According to r2SCAN shifted to the HSE06 gap, ZrAgBaF7 in Pnma has a refractive index na at 589 nm of 1.60, a real part of the refractive index for E ∥ b at 589 nm of 1.61 and a c-axis refractive index at 589 nm of 1.58.

According to r2SCAN+rVV10, the 193Ir Mössbauer resonance in IrLiKBr6 in P-31c has an isomer shift at Ir nuclei with respect to a metallic Ir absorber of -1.26 mm/s.